Simulation summary

Calculations on orthorhombic Ca₂LaZn (No. 63) with r2SCAN+rVV10 yield a volume of 33 Å³/atom.